{"compound": "bare Cu(100)", "system": "etch step CH3Cl(g) → CH3 (on 2 Cu) + Cl (on 4 Cu) (CH3Cl breaking its C-Cl bond), 1.01 nm² cell", "method": "r2SCAN+rVV10", "q_Bader(Cu, reacting atom) at the TS [e]": 0.13, "q_Bader(C, reacting atom) at the TS [e]": -0.03, "q_Bader(Cl, reacting atom) at the TS [e]": -0.47}